At the ωB97X-D3(BJ) level, gaseous YEt2(OH)⁺ (doublet, rearranged, cation of: diethyl(hydroxo)yttrium) shows a distance between the closest pair of yttrium and carbon atoms of 2.255 Å and an Y–O separation of 1.959 Å.
According to RPBE on r²SCAN geometries, an added Zr atom in a-Ti38B25N37 (inserted into the largest voids, then relaxed, average over sites) (remark: the same calculation in r2SCAN missed its lab check; a learned potential made the glass; some hops don't start from their lowest state; other atoms move most in some hops; single hops understate the barrier to diffusion) has a lowest single-hop migration barrier of 1.47 eV and a solution energy at the saddle point of the lowest-barrier hop, relative to bulk Zr of 0.38 eV.
According to optB86b-vdW on r²SCAN geometries, Ca diffusion by exchange with a vacancy in TaSi2 (tantalum disilicide) (P6222, hexagonal) (occupying the Si lattice site, associated with a missing Si atom) (remark: not checked against measurements; activation energies built on it missed their lab check) has an activation energy for migration in the [001] direction of 1.94 eV, an upper-bound activation energy for migration in three dimensions of 2.16 eV and a peak energy of the highest impurity–vacancy exchange step, measured from the most strongly bound impurity–vacancy pair of 1.77 eV.
According to HSE, substitutional Zn on an In site near the amorphous HfO2/amorphous In2O3 interface (within non-crystalline In2O3, 3.1 Å from interface no. 1) (remark: one site in one model; a metastable level; the glass itself may hold the carrier; includes a wider rearrangement of the stack; this method missed its lab check) has a 0/-1 trap level above the valence band edge of amorphous In2O3 of 0.92 eV.
At the HSE06 ΔSCF on r²SCAN geometries level, an In atom (with a share of the trapped electrons; neighbours O at 2.16, 2.24, 2.25 and 2.54 Å; nearest metal In at 2.90 Å; 1.76 Å from the defect) at an O vacancy holding one H (charge -1; as H on metal; the missing O was bonded to 2 In and 1 Zn; nearest metals In at 1.8 Å, In at 1.9 Å, Zn at 2.2 Å, Ga at 2.8 Å and Ga at 3.0 Å) in amorphous InGaZnO4 (a-InGaZnO4) (remark: not checked against measurements; a learned potential made the glass; the structure isn't a minimum in HSE06; it may ionize in a larger cell; metals trap two of the electrons, and in HSE06 such forms are almost never as stable as charge +1; without the cell's charged background, about 0.2 eV higher per unit of positive charge) shows an In 3d XPS binding energy shift vs. the mean over In atoms in the defect-free film of -0.41 eV.
At the HSE06 on r²SCAN geometries level, Si3Ge:Pb (P-4m2, 12.5% of Ge sites, [Pb] = 1.5×10²¹ cm⁻³) (neutral dopants arranged periodically in an ordered alloy, fixed undoped r2SCAN cell, without spin-orbit interaction) (remark: not checked against measurements) shows a doping-induced valence band edge shift (aligned at the host cores) of 0.106 eV, a Bloch spectral weight of the VB edge of 94 %, a Pb-projected weight of the valence-band edge of 7.8 %, a host-core-aligned shift of the conduction band minimum (CBM) with doping of -0.111 eV, a CBM spectral weight of 92 % and a Pb character at the bottom of the conduction band of 9.9 %.
According to optB88-vdW//rev-vdW-DF2, the reaction CH3CH(CH3)OH* → CH3CH(CH3)O* + H* on Rh(111) precovered with 1.9 (Cp) per nm² (1.57 nm² cell) (remark: the same calculation in rev-vdW-DF2 missed its lab check on clean surfaces' barriers) has an E_a from the adsorbed reactant of 0.62 eV.
According to r²SCAN+rVV10 with HSE06 band edges, F(Te) in α-molybdenum ditelluride (each chemical potential set to the energy per atom of the pure element) (remark: not checked against measurements) has a formation energy for E_F in the middle of the band gap of -1.29 eV and a preferred defect charge q with the electron chemical potential at mid-gap of 1 e.
At the r²SCAN with HSE06 band edges level, Mn(Nb) in ferroelectric lithium niobate (under the most favourable growth conditions for the dopant, Δμ_Mn = -4.14 eV and Δμ_Nb = -7.55 eV relative to the elemental phases) (remark: not checked against measurements) shows a formation energy for E_F in the middle of the band gap of 1.35 eV.
At the HSE level, a Bi-for-Al substitution in normal spinel MgAl₂O₄ shows a nearest-neighbour Bi–O distance, charge state +2 of 2.05 Å, an off-centre displacement of the Bi atom at charge +2 of 0.00 Å, a nearest-neighbour Bi–O distance, charge state +1 of 2.16 Å, an off-centre displacement of the Bi atom at charge +1 of 0.01 Å, a nearest-neighbour Bi–O distance, charge state 0 of 2.25 Å and an off-centre displacement of the Bi atom at charge 0 of 0.00 Å.
At the r²SCAN level, cleavage through a sheet of Si on Al sites in the (01-12) plane of Al2O3 (R-3c) (corundum-type structure, 2.05 Si per nm² or 1 per 2 primitive cells of the plane, neutral cell, cut between atomic planes 1.35 Å apart, with O outermost on both sides) shows a cohesive stress at a rigid separation of 0.25 Å of 37.7 GPa, a cohesive stress at a rigid separation of 0.38 Å of 40.7 GPa, a cohesive stress at a rigid separation of 0.45 Å of 40.2 GPa, a cohesive stress at a rigid separation of 0.65 Å of 34.8 GPa, a cohesive stress at a rigid separation of 0.9 Å of 25.8 GPa and a cohesive stress at a rigid separation of 1.4 Å of 12.2 GPa.
According to HSE06 on r²SCAN+rVV10 geometries, substitutional Zr_Hf defect at the (010) 180° domain wall of Pca2_1 HfO2 (tetragonal pattern kept, polar layers in register, -2% biaxial strain across the polar axis, charge 0, defect at (0, 0, 0) of the non-polar parent cell, one defect per 52 Å² of wall) (remark: not checked against measurements) has a binding energy of the defect to the domain wall, positive for attraction of 0.026 eV and an energy difference between the two domains (absolute value) of 0.001 eV.
At the r²SCAN+rVV10 level, the removal of one surface atom as IrO2(g) on clean Ir(100) surface after uptake of 13.6 O atoms/nm² (1.18 nm² slab cell) (remark: not checked against measurements; an upper bound) shows an energy required for removal at the least strongly held site found, any ligands being taken from the surface of 5.39 eV.
According to RPBE on r²SCAN geometries, one impact of a neutral 50 eV Ar atom on clean Si(100)-p(2×2) with buckled dimers (incident at 75° from the normal, on a line that passes 1.56 Å from Si at the top and 1.55 Å from Si 0.7 Å below the top, slab at 0 K) (remark: not checked against measurements; one trajectory, not a mean; too near zero to tell its sign) has an E_final − E_initial (relaxed slab + outgoing species at rest vs. untouched slab + free projectile) of 0.36 eV.
At the r²SCAN level, N_C + H near the 4H-SiC/SiO2 interface (polar faces) (3.9 Å inside 4H-SiC from interface 1, SiO2/4H-SiC on the (0001) Si face) (remark: one site in one model; shallow levels aren't counted; the passivant doesn't stay bonded at the defect; its depth differs with its charge) shows a stable charge state at the VBM of 4H-SiC of 2 e and a q(E_F = E_C), 4H-SiC of 0.00 e.
At the optB88-vdW//rev-vdW-DF2 level, the reaction Ti(CH3)2Cp2* → Ti(cyclo[CCHCHCHCH])(CH3)2(Cp)* + H* on Si-terminated C54-TiSi2(111) precovered with 5.5 I per nm² (1.82 nm² cell) (remark: the same calculation in rev-vdW-DF2 missed its lab check on clean surfaces' barriers; the surface itself rearranges; the layer rearranges into a higher form than its reference, and a lower one may exist) shows an E_a from the adsorbed reactant of 1.64 eV and a transition-state level on the energy profile, with the gas-phase reactant as zero of 0.87 eV.
At the GGA-PBEsol level, diffusion of the interstitial C along the (211) twin boundary in C11b WSi2 (remark: not checked against measurements; some host atoms leave their sites in the lowest form) shows an energy barrier to migration along [1-20] of 1.26 eV, an energy barrier to migration along [21-5] of 1.26 eV, an excess migration barrier over bulk for the easiest direction of 0.34 eV and a migration barrier in the easiest direction minus the bulk's, plus the segregation energy of -2.09 eV.
At the HSE06 on r²SCAN geometries level, an added Ni atom in a-La2O3 (electron chemical potential at midgap) (remark: not checked against measurements; a learned potential made the glass) shows a minimum-energy charge state q of 2 e.
At the r²SCAN level, a perfect crystal of fcc Cu (pulled normal to (001) at 0 K with the lateral lattice held and no shear, in its smallest cell, which allows no slip, tension positive) shows a tensile stress at 33.75% strain of 26.8 GPa, a tensile stress at 34.5% strain of 26.8 GPa, a tensile stress at 36% strain of 26.6 GPa, a tensile stress at 39% strain of 26.1 GPa and a tensile stress at 42% strain of 25.3 GPa.
At the r²SCAN+rVV10 level, a cluster of 6 Mg atoms on the bare TiN(100) surface (most stable flat-lying geometry) shows a minimum Mg-Mg interatomic distance in the cluster of 2.95 Å, a shortest distance to a surface N atom of 2.14 Å, a Hirshfeld net spin population N↑ − N↓ of the cluster of 0.4 μB and an adhesion energy relative to the free cluster frozen in its supported geometry (positive = bound) of 7.65 eV.
At the r²SCAN level, Al(Si)–S(O) in α-quartz silica (net charge +3 e) shows a Si Bader charge (one atom, 4.5 Å from the defect center) of 3.21 e.
At the transition-state theory with Eckart tunneling on CCSD(T)//ωB97X-D3(BJ) level, the gas-phase protolysis HfF4 + CH3C(O)OH → Hf(CH3C(O)O)F3 + HF (remark: the same calculation in ωB97M-V missed its lab check on rates; overstated, as the saddle lies below the reactants; its basis overbinds saddles with such heavy atoms, so the barrier is probably too low) shows a log₁₀ of the rate coefficient in cm³ molecule⁻¹ s⁻¹ at 100 °C in the high-pressure limit of -10.4, a log₁₀ of the rate coefficient in cm³ molecule⁻¹ s⁻¹ at 200 °C in the high-pressure limit of -11.2, a log₁₀ of the rate coefficient in cm³ molecule⁻¹ s⁻¹ at 300 °C in the high-pressure limit of -11.7 and a log₁₀ of the rate coefficient in cm³ molecule⁻¹ s⁻¹ at 400 °C in the high-pressure limit of -12.1.
At the HSE level, Be on Zr's site in monoclinic ZrO2 (P21/c) (net spin 1 μB at charge -1 and 0 μB at charge -2) (remark: it has rearranged away from the named sites; one charge is never the lowest (negative U); from an extrapolated curve; such values missed their lab check) shows an energy released on relaxing charge state -1 from the equilibrium geometry of charge state -2 to its own of 1.14 eV and a mean number of phonons emitted (Huang–Rhys factor) on relaxing in charge state -1 from the charge -2 geometry of 28.
According to RPBE on rescaled r²SCAN geometries, cleavage on the (111) plane of CuAu (P4/mmm) (L10 structure, cut between atomic planes 2.23 Å apart, with Cu and Au outermost on both sides) (remark: not checked against measurements) has an ideal work of separation to form two surfaces relaxed with (1×1) periodicity of 1.493 J m⁻², an unrelaxed work of separation (both surfaces combined) of 1.531 J m⁻² and a σ_max of the rigid traction–separation curve (estimated at the r²SCAN peak position) of 13.0 GPa.
According to HSE06 on r²SCAN geometries, an In atom (neighbours O at 2.08, 2.14, 2.23, 2.26 and 2.27 Å; nearest metal In at 3.06 Å; 2.57 Å from the defect) at an O vacancy with one H 2.3 Å away (charge 0; as H on metal; the missing O was bonded to 4 In; the metals nearest to the vacant site are In at 1.9 Å, In at 2.3 Å, In at 2.6 Å, In at 2.8 Å and In at 3.5 Å) in amorphous indium gallium zinc oxide with an atomic ratio of In:Ga:Zn = 2:1:1 (remark: a learned potential made the glass; this form is never the stable one in HSE06) has a s-orbital spin population in the atom's PAW sphere of 0.008 electrons, an atomic p spin population (PAW sphere) of 0.006 electrons and a d-projected spin population within the atomic PAW sphere of 0.003 electrons.
At the LC-ωPBE-D3(BJ)/SMD//B3LYP-D4 level, the cleavage of the In–N bond by HF in water for the In(NH2)2(NH3)-NHIn(NH2)2(NH3) cluster model of InN (extra explicit waters: 3, etchant: 1 M, path: new group binds to the metal first) (remark: this method missed its lab check; the metal has fewer neighbors than in many solids, so may react far more easily than its film; the metal may hold too few waters; ωB97M-V's barriers on metals are below measured ones; forms with a further bridge, which can be much lower, were left out) shows a Δ‡G at 25 °C (greatest increase from the reactants or any preceding local minimum) of 52.4 kJ/mol and a per-bond log10 TST rate (rate in s⁻¹) for 1 M etchant at T = 25 °C of 3.6.
At the r²SCAN molecular dynamics level, the recoil ejection of Cl from the surface of hydroxylated monoclinic HfO2(001), with 7.6 bridging OH per nm², then modified (added HCl: 5.7 per nm²) (kick along the outward normal to the Cl atom, which has no covalent bonds to the surface and is outermost, 1.06 nm² cell at 0 K) (remark: not checked against measurements; it's an ion on the surface but leaves neutral, so this includes moving an electron; from the kinematics of one elastic head-on hit from behind, so not a sputtering threshold) shows a He ion energy at which the maximum energy transfer equals the threshold recoil energy of 15.0 eV, a Ne ion energy at which the maximum energy transfer equals the threshold recoil energy of 5.90 eV, an Ar ion energy at which the maximum energy transfer equals the threshold recoil energy of 5.47 eV, a Kr ion energy at which the maximum energy transfer equals the threshold recoil energy of 6.53 eV, a Xe ion energy at which the maximum energy transfer equals the threshold recoil energy of 8.14 eV and an incident e⁻ energy at the onset of ejection by direct momentum transfer of 81.6 keV.
According to LAK + Landauer transport, the Mg_Ni substitutional defect at the (011) twin boundary of MnP-type NiSi (3.01 solute atoms/nm²) (remark: the same calculation in r2SCAN missed its lab check on pure metals' clean boundaries; the solute changed the boundary's structure; may not be converged) has a Δγ_GB (specific resistance change from the clean GB) of 0.23 fΩ m², a resistance–area product (RA) of 2.11 fΩ m², a mean reflection coefficient for electrons of 54.1 % and an area-normalised Landauer conductance, G/A of 0.2562 ×10¹⁵ S/m².
According to ωB97M-V//r²SCAN+rVV10, MgCp2 adsorbed on bare rutile TiO2(110) (coverage 0.87 per nm², reacted: split into MgC5H5 (on O) and C5H5 (on Ti), 5 Mg-C bonds opened) (remark: not checked against measurements; depends on the slab's thickness; other products may be lower) has an adsorption energy with surface reaction, referenced to the gas-phase molecule (exothermic negative) of -1.88 eV.
According to LDA on r²SCAN+rVV10 geometries, wurtzite AgI, 180° domain wall, (21-30) wall plane (IDB* with kinks 2.5 u.c. apart, migration step = shift of the existing kinks) (remark: not checked against measurements; the functionals may have ended in unlike forms of the wall; a lower form on the path isn't counted) has a domain wall formation energy per unit area of -1 mJ/m².
At the LAK on r²SCAN geometries level, an O atom (neighbours Ga at 1.91 Å (which has 5 O), Ga at 2.14 Å (3 O), In at 2.16 Å (5 O), In at 2.26 Å (5 O); 3.78 Å from the defect) at an O vacancy holding one H (charge 0; as H on metal; the missing O was bonded to 2 Ga and 1 Zn; nearest metals Ga at 1.7 Å, Ga at 1.9 Å, Zn at 2.6 Å, Ga at 3.0 Å and Ga at 3.2 Å) in amorphous indium gallium zinc oxide with an atomic ratio of In:Ga:Zn = 1:2:1 (remark: a learned potential made the glass; it may ionize in a larger cell; this form is never the stable one in HSE06) shows a s-orbital spin population in the atom's PAW sphere of 0.008 electrons and an atomic p spin population (PAW sphere) of 0.042 electrons.
At the HSE06 on r²SCAN geometries level, an H atom (neighbours Ga at 1.61 Å (which has 3 O), Zn at 1.78 Å (4 O); nearest O at 2.60 and 2.65 Å) at an O vacancy holding one H (charge +1; as H on metal; the missing O was bonded to 1 Ga and 3 Zn; nearest metals Zn at 1.9 Å, Ga at 2.0 Å, Zn at 2.0 Å, Zn at 2.4 Å and Zn at 3.1 Å) in amorphous Ga-Zn oxide (Ga:Zn = 1:5) (remark: such values missed their lab check, which had only other elements; a learned potential made the glass) shows a quadrupolar coupling C_Q(²H) of 0.072 MHz and a quadrupole asymmetry parameter η of 0.34.